First-principles data

- Sc2Zr2Au (I4/mmm): MACE-MPA-0 (machine-learned potential) heat of formation -0.3 eV per atom
- TiMo2Sb (P42/mmc): optB88-vdW near-Fermi-level density of states (DOS, window half-width ≈ 0.2 eV) 0.546 states/eV per atom